CuAlSiSe₄ in I222 by HSE06+D3 => calculated least direct gap 2.12 eV, density 4.81 g/cm³, energy above competing phases 115 meV/atom [measured: CuAlSiSe4 (tetragonal): density 4.23 g/cm³]
Zr₂Sn₂C in R3̄m, (0001) facet by PET-MAD (on structures that it relaxed, not DFT) => barrier to splitting gaseous H2 by a learned potential, which relaxed the structures 0.62 eV, barrier to splitting adsorbed H2 by a learned potential, which relaxed the structures 0.85 eV
magnesium metasilicate (MgSiO₃) in P1̄ by r2SCAN => formation energy -3.03 eV per atom [measured: MgSiO3 (enstatite, Pbca): formation enthalpy -1547.8 kJ/mol, or -3.2084 eV/atom (298 K)]
BaAuGe in P6₃/mmc, (101̄2) facet by PBE => work function 3.30 eV